Calculated properties

crystal & symmetry & system & observed & functional & result \\
\hline
MnN$_2$H$_6$Cl$_2$ & C2/m, monoclinic & - & - & r²SCAN+rVV10 & density 2.16 g/cm³; energy above competing phases -43 meV/atom; cohesive energy 3.51 eV/atom \\
OsScMn$_2$O$_6$ & R3, rhombohedral & - & - & r²SCAN+U & density 6.44 g/cm³ \\
ZrAl & R-3m & - & ZrAl (Cmcm): density = 5.02 g/cm³ (X-ray density, Guinier X-ray diffraction) & r2SCAN & density 5.14 g/cm³; energy above competing phases 0 meV/atom; cohesive energy 5.18 eV/atom; states at Fermi level 0.41 per eV per atom \\
SnNiLi & Cmcm, orthorhombic & - & - & r2SCAN & density 6.47 g/cm³; cohesive energy 3.42 eV/atom; states at Fermi level 0.409 per eV per atom \\
CsPd3Tl2Pb3 & P3m1 & - & - & r2SCAN & density 9.08 g/cm³; cohesive energy 3.08 eV/atom; states at Fermi level 0.745 per eV per atom \\
Bi$_3$Sr$_3$K$_4$Se$_{10}$ & C2/m, monoclinic & - & - & r²SCAN+rVV10 & density 5.02 g/cm³; cohesive energy 3.53 eV/atom; states at Fermi level 0.688 per eV per atom \\
zinc blende MnTe & - & - & MnTe (P63/mmc): cohesive energy = 585 kJ/mol (heats of formation); MnTe (hexagonal, P63/mmc): density = 6 g/cm³ (298 K) & r2SCAN & density 4.82 g/cm³; cohesive energy 3.34 eV/atom \\
MnNiK$_2$O$_4$ & I-4, tetragonal & - & - & r2SCAN & density 3.65 g/cm³; cohesive energy 4.25 eV/atom; states at Fermi level 0.057 per eV per atom \\
PtPd$_2$Cs$_6$ & P-6, hexagonal & - & - & PBE & density 4.99 g/cm³; cohesive energy 1.88 eV/atom \\
ThNCl & P4/nmm, tetragonal & - & - & r2SCAN & density 7.98 g/cm³; energy above competing phases -318 meV/atom; cohesive energy 6.45 eV/atom \\
Na3CoO4 & P-1 & - & - & r2SCAN & density 3.04 g/cm³; energy above competing phases 57 meV/atom; cohesive energy 3.77 eV/atom \\
half-Heusler BiNiY & - & - & - & r2SCAN & density 8.83 g/cm³; energy above competing phases -3 meV/atom; cohesive energy 4.44 eV/atom \\
Zr5Nb3Cd2Al4 & Pm & - & - & r2SCAN & density 6.63 g/cm³; energy above competing phases 50 meV/atom; cohesive energy 4.90 eV/atom; states at Fermi level 0.49 per eV per atom \\
VCr$_2$O$_6$ & P4$_2$/mnm, tetragonal & - & - & r²SCAN+U & density 4.81 g/cm³; states at Fermi level 0.16 per eV per atom \\
Al$_2$NiAc & Cmcm, orthorhombic & - & - & r2SCAN & density 6.64 g/cm³; energy above competing phases -9 meV/atom; cohesive energy 4.38 eV/atom; states at Fermi level 0.47 per eV per atom \\
Cu$_2$PtPd$_3$Mg$_2$ & I-4m2, tetragonal & - & - & r2SCAN & density 10.08 g/cm³; energy above competing phases -3 meV/atom; cohesive energy 4.15 eV/atom; states at Fermi level 0.29 per eV per atom \\
ZrCuSiAs-type ZnLaAsO & - & - & - & r2SCAN & density 6.43 g/cm³; energy above competing phases -130 meV/atom; cohesive energy 4.86 eV/atom \\
SnMgCu$_2$S$_4$ & Pm, monoclinic & spin-unpolarized & - & r2SCAN & density 4.45 g/cm³; cohesive energy 3.74 eV/atom; states at Fermi level 0.164 per eV per atom \\
ordered Ga$_{0.5}$Al$_{1.5}$O$_3$ & Pc, monoclinic & - & - & PBE & density 4.51 g/cm³; energy above competing phases 17 meV/atom; cohesive energy 5.84 eV/atom \\
CeNaRb$_2$F$_6$ & Fm-3m, cubic & - & - & r²SCAN+U & density 4.02 g/cm³; energy above competing phases 42 meV/atom \\
InFe$_3$BaO$_7$ & P312, trigonal & - & - & r2SCAN & density 5.26 g/cm³; energy above competing phases 12 meV/atom; cohesive energy 5.18 eV/atom \\
BaUO3 & Pnma & - & BaUO3 (perovskite type): density = 8.324 g/cm³ (X-ray cell volume) & PBE & density 8.13 g/cm³; energy above competing phases 7 meV/atom; cohesive energy 6.55 eV/atom; states at Fermi level 1.07 per eV per atom \\
Nb$_4$CuN$_5$ & P-6m2, hexagonal & spin-unpolarized & - & r2SCAN & density 7.45 g/cm³; cohesive energy 6.33 eV/atom; states at Fermi level 0.749 per eV per atom \\
Sr3P2N3 & Cmce & - & - & r2SCAN & density 4.07 g/cm³; energy above competing phases 97 meV/atom; cohesive energy 4.44 eV/atom \\